Simulation summary

Within DFT (r2SCAN), the (110) face of zincblende Si0.5Ge0.5 (space group #216) (9.8 Å thick hydrogen-passivated film) is found to have an electron affinity of 3.33 eV. A neutral aluminum antisite on the gallium site (Al_Ga) in orthorhombic GaAl2N3 (space group #36) (24-atom cell, μi = μi(pure element)) was studied in MACE-MPA-0 (machine-learned potential), where its energy of formation equals -1.85 eV.